Simulation summary

Within r2SCAN+rVV10, Tl2PbF4 [No. 139] is found to have a calculated least direct gap of 3.52 eV.
ScBr2O4(ClO2) [No. 5] was studied in DFT-LDA, where its formation energy equals -0.9 eV/atom.
Within r2SCAN+D4, WO3 (tungstic oxide) [No. 183] is found to have a calculated Kane energy of the transition across the least direct gap of 0.00 eV.
Within HSE, LuAgS2 [No. 141] is found to have a calculated least direct gap of 3.39 eV, a density of 6.70 g/cm³ and an energy above competing phases of 31 meV/atom.
Cs8Hf4AsF21 [No. 156] was studied in PBE0, where its volume equals 22 Å³/atom.
ordered Na0.5Li2.5As [No. 166] was studied in r²SCAN, where its density equals 2.81 g/cm³, its energy above competing phases equals 30 meV/atom and its cohesive energy equals 2.59 eV/atom.
PbThSe [No. 129] was studied in phonons alone in PBEsol, at 300 K, where its mean free path of electrons at 300 K equals 17.3 nm.
Within r²SCAN, Li5TiB4 [R-3m] is found to have a magnetic moment of 0.0 μB/atom.
Within r2SCAN+D4, Hg3Ta2Se4 [No. 166] is found to have a magnetic moment of 0.0 μB/atom.
Within r2SCAN's bands fitted to HSE06's (with spin-orbit coupling), MoSe2 [P-6m2] (temperature: 300, bands: hse06, doping: 19) is found to have a band gap of the bands used, in HSE06 with spin-orbit coupling, negative for an overlap of 1.57 eV.
Within GGA-PBEsol, Ti3ZnC [No. 221] is found to have a density of 5.25 g/cm³ and a states at Fermi level of 0.61 per eV per atom.
Sr2MgH6 [No. 164] was studied in rev-vdW-DF2, where its formation energy equals -0.5 eV/atom.